DFT results

At the DFT (r2SCAN) level, Ag2 S3 Sb2 Se3 (space group Cm, No. 8) shows a max. Γ phonon freq. (computed cell) of 363.5 1/cm.

According to DFT (LDA), Au2ZnGeS4 (space group I-4) has a max. Γ phonon freq. (computed cell) of 364.5 1/cm.

According to CHGNet 0.3.0+D3(BJ) (machine-learned potential), Hf1 I6 V1 (space group C2/m, No. 12) ((0001)-plane biaxial strain: +1.5%, cell clamped out of plane) has a max. Γ phonon freq. (computed cell) of 138.3 1/cm, an E_strained − E_unstrained of 1.258 meV/atom and an average of the two in-plane principal stresses (tension taken as positive) of 0.403 GPa.

At the DFT (r2SCAN) level, Ca2 Mg1 O3 (space group P3̄m1, No. 164) shows a max. Γ phonon freq. (computed cell) of 570.9 1/cm.

According to DFT-PBEsol, MnTe (space group Cmc21) (+0.8% uniaxial strain along [100]) has a max. Γ phonon freq. (computed cell) of 201.1 1/cm and a largest local magnetic moment (spin contribution) of 4.127 μB. In experiments on unstrained MnTe (NiAs type, P63/mmc), the ordered moment is 5 μB (for Mn).

According to DFT-PBEsol, Cs1 O2 P1 S1 (space group Immm, No. 71) has a max. Γ phonon freq. (computed cell) of 1205 1/cm.

At the DFT-PBEsol level, F3 Sc1 (space group P3̄m1, No. 164) shows a max. Γ phonon freq. (computed cell) of 566.7 1/cm.

According to DFT-PBEsol, Ag2 Hg1 Se3 Si1 Te1 (space group Pmn2₁, No. 31) has a max. Γ phonon freq. (computed cell) of 405.0 1/cm and an Ag₂HgSiTe₄–Ag₂HgSiSe₄ mixing energy (Pmn21 endmembers as reference) of 12.07 meV/atom.

At the PET-MAD-S 1.6 (machine-learned potential) level, Ra4As3PH4 (space group R3m) shows a max. Γ phonon freq. (computed cell) of 2175 1/cm and a RaAsH–RaPH mixing energy (R3m endmembers as reference) of 4.456 meV/atom.

According to DFT (r2SCAN), Au1 Bi3 Ca6 Cu2 (space group Immm, No. 71) has a max. Γ phonon freq. (computed cell) of 191.3 1/cm and a Ca₂AuBi–Ca₂CuBi mixing energy (Fm3̄m endmembers as reference) of -0.014 meV/atom.

According to hybrid DFT (HSE06), Al1 As4 B2 Ga1 (space group Pm, No. 6) has a max. Γ phonon freq. (computed cell) of 657.3 1/cm.

According to SevenNet-0 (machine-learned potential), Cl4 Pb1 Tl2 (space group C2/m, No. 12) (remark: doubtful: it relaxed to a cell whose proportions differ from the given one's by over 8%) has a max. Γ phonon freq. (computed cell) of 191.7 1/cm.

According to DFT-PBEsol, Ca3SrTaNbO9 (space group P3m1) has a max. Γ phonon freq. (computed cell) of 877.7 1/cm.

At the PET-MAD-S 1.6 (machine-learned potential) level, Cd2 Pd3 Si1 (space group R3̄m, No. 166) shows a max. Γ phonon freq. (computed cell) of 402.1 1/cm.

At the r2SCAN+D4 level, Ag1 Br8 Cu1 Ga2 (space group C2, No. 5) shows a max. Γ phonon freq. (computed cell) of 276.9 1/cm and a CuGaBr₄–AgGaBr₄ mixing energy (I4̄ endmembers as reference) of 2.873 meV/atom.

According to DFT (r2SCAN), As1 Ir2 O8 P1 (space group Imm2, No. 44) has a max. Γ phonon freq. (computed cell) of 907.8 1/cm and a largest local magnetic moment (spin contribution) of 0.000 μB.

At the PET-OMAD-S (machine-learned potential) level, Hf2 Mg1 (space group C2/m, No. 12) shows a max. Γ phonon freq. (computed cell) of 222.1 1/cm.

At the DFT (r2SCAN) level, Br1 Cl2 H3 I3 K3 (space group P1, No. 1) shows a max. Γ phonon freq. (computed cell) of 2115 1/cm and a KHClI–KHBrI mixing energy (Pm endmembers as reference) of 0.090 meV/atom.

At the hybrid DFT (HSE06) level, O1 S1 Zn2 (space group Pmmn, No. 59) shows a max. Γ phonon freq. (computed cell) of 526.1 1/cm.

According to DFT (r2SCAN), Br2 I4 In1 Rb2 Sc1 (space group P1̄, No. 2) has a max. Γ phonon freq. (computed cell) of 238.4 1/cm and a Rb₂ScInI₆–Rb₂ScInBr₆ mixing energy (R3̄ endmembers as reference) of -8.207 meV/atom.

According to DFT (r2SCAN), Ag1 Al2 Au1 S4 (space group I4̄, No. 82) has a max. Γ phonon freq. (computed cell) of 443.3 1/cm.

At the hybrid DFT (HSE06) level, Ca1 O10 Sr1 Te2 Zn2 (space group C2, No. 5) shows a max. Γ phonon freq. (computed cell) of 821.2 1/cm.

At the PET-OMAD-S (machine-learned potential) level, Cl3 Cs2 I1 Pb1 (space group I4mm, No. 107) shows a max. Γ phonon freq. (computed cell) of 173.4 1/cm.

According to r2SCAN+D4, Ga1 Li1 Se2 (space group I4̄2d, No. 122) has a max. Γ phonon freq. (computed cell) of 350.6 1/cm.